Calculated properties

According to r2SCAN+rVV10, the reaction PH3(g) + CH3* → PH2* + CH4(g) (exchange with a surface group; the molecule's H atom bonds to the surface group's C atom, and the rest of the molecule stays on the surface) at a surface Ga atom on otherwise bare GaSb(110) (H on an adjacent Sb, 1.58 nm² surface cell) has a H-C distance at the transition state (a bond that the reaction forms) of 1.42 Å, a P-H distance at the transition state (a bond that the reaction breaks) of 1.78 Å, a Ga-C distance at the transition state (a bond that the reaction breaks) of 2.19 Å and a lower bound on the transition state's imaginary frequency of 1247 cm-1. At the r2SCAN+rVV10 level, the reaction Si-H* + BMe3 → Si-BMe2* + CH4 (ligand exchange on a hydrogen-ended surface) on 2×1-reconstructed Si(100) surface with each dimer atom capped by a single hydrogen atom (cell area 1.18 nm²) shows a H-C distance at the transition state (a bond that the reaction forms) of 1.43 Å, a B-Si distance at the transition state (a bond that the reaction forms) of 2.18 Å, a Si-H distance at the transition state (a bond that the reaction breaks) of 1.90 Å, a B-C distance at the transition state (a bond that the reaction breaks) of 1.81 Å and a lower bound on the transition state's imaginary frequency of 890 cm-1.